O-O dimer formed by self-trapped holes (peroxide, defect charge +2) in a-InGaZnO4 at a reduced mass density of 5.24 g/cm³, Fermi level at the conduction band minimum, against the perfect film
functional: HISS
remark: a learned potential made the glass; not checked against measurements, and a related check on crystals missed
standard deviation over sites at the top of the valence band of the formation energy (charge +2): 0.45 eV

O-O dimer formed by self-trapped holes (peroxide, defect charge +2) in an amorphous oxide with cation ratio In:Ga:Zn = 1:3:2, Fermi level at the conduction band minimum, against the perfect film
functional: DD-PBE0
remark: a learned potential made the glass; not checked against measurements, and a related check on crystals missed
standard deviation over sites at the top of the valence band of the formation energy (charge +2): 0.34 eV

O-O dimer formed by self-trapped holes (peroxide, defect charge +2) in an amorphous oxide with cation ratio In:Ga:Zn = 10:1:1, Fermi level at the conduction band minimum, against the perfect film
functional: HISS
remark: a learned potential made the glass; not checked against measurements, and a related check on crystals missed
standard deviation over sites at the top of the valence band of the formation energy (charge +2): 0.27 eV